DFT results

Compound  Space group  Method  Mean atomic volume [Å³ per atom]
Nb3Mo  No. 123  r²SCAN+D3(BJ)-ATM+SOC  17
Ti3AlN  No. 221  PBEsol  14